Computed values

Task: estimate the RPBE result for Al self-diffusion along the Σ9 (114)[1-10] symmetric tilt grain boundary in fcc Al (remark: the same calculation in r2SCAN missed its lab check).
Answer: formation energy of the Al vacancy 0.51 eV and formation energy of the Al self-interstitial 0.47 eV